First-principles data

1. Cs2AuSbBr6 (space group Fm-3m): r2SCAN+rVV10 formation energy -1.12 eV per atom
2. V-Rh-Ga compound V₄Rh₇Ga₄ (space group No. 215): r2SCAN formation energy -0.52 eV per atom
3. dithulium trisulfide (space group No. 167): PBE formation energy -2.08 eV per atom
4. B2 thallous chloride: HSEsol formation energy -1.01 eV per atom [experimental value: formation enthalpy = -204.1 kJ/mol (298 K)]
5. rubidium manganese iodide (Rb₂MnI₆) (space group No. 225): PBE formation energy -0.83 eV per atom
6. lithium silicide (Li₁₃Si₃) (space group No. 12): PBE formation energy -0.20 eV per atom
7. sodium bisulphate (space group No. 9): r2SCAN+rVV10 formation energy -1.65 eV per atom [experimental value: NaHSO4 (P-1): formation enthalpy = -1126.3 kJ/mol (298 K)]
8. IrTeO₆ (space group No. 148): r2SCAN formation energy -0.69 eV per atom
9. Li₅BC₂ (space group No. 166): r2SCAN formation energy -0.06 eV per atom
10. barium bismuth bromide (Ba₃BiBr₃) (space group No. 221): r2SCAN+rVV10 formation energy -2.01 eV per atom
11. AlSbTe (space group Cmc21): r2SCANh formation energy -0.39 eV per atom
12. CdV₂O₅Cl₂ (space group No. 12): r2SCAN+rVV10 formation energy -2.14 eV per atom